1. ordered ZnSe0.25Te0.75 (No. 160), [0001] axis strained uniaxially by +1.5%: PET-MAD-S 1.6 (machine-learned potential) energy relative to the unstrained cell 1.511 meV/atom, uniaxial stress, positive in tension 1.221 GPa
2. In2GaAl3N6 (Cm), -0.75% biaxial strain in the (001) plane: PET-MAD-S 1.6 (machine-learned potential) energy relative to the unstrained cell 1.392 meV/atom, mean in-plane stress, positive in tension -2.506 GPa
3. YLuO3 (P3m1), +2% biaxial strain in the (11-20) plane, other dimensions held: PBE (remark: doubtful) energy relative to the unstrained cell 9.215 meV/atom
4. parascandolaite (potassium magnesium fluoride), (001) in-plane biaxial strain of +2.4%: PET-OMAD-S (machine-learned potential) energy relative to the unstrained cell 6.532 meV/atom, mean in-plane stress, positive in tension 3.261 GPa
5. ordered NiGe0.25Si0.75 (No. 38), +1.5% equibiaxial strain in (001), other strain components zero: GFN1-xTB (tight binding) energy relative to the unstrained cell 3.380 meV/atom, mean in-plane stress, positive in tension 2.072 GPa
6. Ni2Al5 (R-3m), +1.6% biaxial strain in the (0001) plane: EAM (force field) energy relative to the unstrained cell 4.057 meV/atom, mean in-plane stress, positive in tension 2.738 GPa
7. ordered Hg0.5Zn0.5S (No. 8), +1.6% equibiaxial strain in (001), other strain components zero: PET-MAD-S 1.6+D3(BJ) (machine-learned potential) energy relative to the unstrained cell 5.096 meV/atom, mean in-plane stress, positive in tension 2.196 GPa
8. ScTaO4 (scandium tantalate) (No. 2), [100] axis strained uniaxially by +1%: SevenNet-l3i5 (machine-learned potential) energy relative to the unstrained cell 0.746 meV/atom, uniaxial stress, positive in tension 2.123 GPa
9. Ti5SnN6 (No. 12), (001) in-plane biaxial strain of +1.5%: PET-MAD-S 1.6 (machine-learned potential) energy relative to the unstrained cell 7.065 meV/atom, mean in-plane stress, positive in tension 7.291 GPa
10. cubic Sr2ZnMoO6, [001] axis strained uniaxially by +2%: PBE energy relative to the unstrained cell 1.876 meV/atom, uniaxial stress, positive in tension 2.486 GPa
11. HfGeSi4N8 (No. 82), [001] axis strained uniaxially by +1%: PBEsol energy relative to the unstrained cell 0.276 meV/atom, uniaxial stress, positive in tension 0.926 GPa
12. TiAlO3 (R3c), +2% uniaxial strain along [1-100]: SevenNet-l3i5 (machine-learned potential) energy relative to the unstrained cell 2.616 meV/atom, uniaxial stress, positive in tension 4.319 GPa